DFT results

Ba2 N1 Pt1 Sb1 in P4/mmm / r2SCAN+rVV10 / interband ε_2 at 0.5 eV 3.5 / interband ε_2 at 0.75 eV 3.3 / interband ε_2 at 1 eV 3.5 / interband ε_2 at 1.25 eV 4.0 / interband ε_2 at 1.5 eV 5.5 / interband ε_2 at 2 eV 4.5
Lu1 Sn2 in Cmcm / r2SCAN / interband ε_2 at 3 eV 15 / interband ε_2 at 5 eV 7.9
B6 Ta2 V3 in Cmmm / r2SCAN / interband ε_2 at 0.5 eV 65 / interband ε_2 at 0.75 eV 35 / interband ε_2 at 1 eV 35 / interband ε_2 at 1.25 eV 34 / interband ε_2 at 1.5 eV 28 / interband ε_2 at 2 eV 20
B2 Rh5 Ti1 Y2 in P4/mbm / r2SCAN / interband ε_2 at 3 eV 18 / interband ε_2 at 5 eV 11
Ga3 Pd1 Zr3 in C2/m / r2SCAN / interband ε_2 at 0.5 eV 61 / interband ε_2 at 0.75 eV 46 / interband ε_2 at 1 eV 34 / interband ε_2 at 1.25 eV 25 / interband ε_2 at 1.5 eV 21 / interband ε_2 at 2 eV 15
Pd2SbTe in P-6m2 / r2SCAN / interband ε_2 at 3 eV 7.2 / interband ε_2 at 5 eV 7.9
Cu3 Ni1 in Pmmm / r2SCAN / interband ε_2 at 0.5 eV 50 / interband ε_2 at 0.75 eV 38 / interband ε_2 at 1 eV 39 / interband ε_2 at 1.25 eV 30 / interband ε_2 at 1.5 eV 23 / interband ε_2 at 2 eV 18
Sc3Ru3AsP2 in P-62m / r2SCAN / interband ε_2 at 3 eV 19 / interband ε_2 at 5 eV 8.6
Co2 V2 Y1 in I4/mmm / r2SCAN / interband ε_2 at 3 eV 19 / interband ε_2 at 5 eV 9.3
Ca3 Ga3 Mg1 in Cmcm / r2SCAN / interband ε_2 at 3 eV 6.6 / interband ε_2 at 5 eV 5.1
Hf3Co2Ru in P4/mmm / r2SCAN / interband ε_2 at 0.5 eV 47 / interband ε_2 at 0.75 eV 24 / interband ε_2 at 1 eV 17 / interband ε_2 at 1.25 eV 15 / interband ε_2 at 1.5 eV 16 / interband ε_2 at 2 eV 16
TmRuSi in Pnma / r2SCAN / interband ε_2 at 0.5 eV 44 / interband ε_2 at 0.75 eV 30 / interband ε_2 at 1 eV 23 / interband ε_2 at 1.25 eV 22 / interband ε_2 at 1.5 eV 19 / interband ε_2 at 2 eV 18
Ag1 Ge1 Pd5 in P4/mmm / r2SCAN / interband ε_2 at 0.5 eV 41 / interband ε_2 at 0.75 eV 41 / interband ε_2 at 1 eV 33 / interband ε_2 at 1.25 eV 29 / interband ε_2 at 1.5 eV 25 / interband ε_2 at 2 eV 17
Bi1 Ir1 S2 in R3̄m / r2SCAN / interband ε_2 at 0.5 eV 9.5 / interband ε_2 at 0.75 eV 5.7 / interband ε_2 at 1 eV 4.6 / interband ε_2 at 1.25 eV 6.1 / interband ε_2 at 1.5 eV 10 / interband ε_2 at 2 eV 12
B1 Rh6 Sb2 in C2/m / r2SCAN / interband ε_2 at 0.5 eV 25 / interband ε_2 at 0.75 eV 33 / interband ε_2 at 1 eV 25 / interband ε_2 at 1.25 eV 35 / interband ε_2 at 1.5 eV 51 / interband ε_2 at 2 eV 37
Ca1 Cu10 Ni2 in Fmmm / r2SCAN / interband ε_2 at 3 eV 10 / interband ε_2 at 5 eV 4.8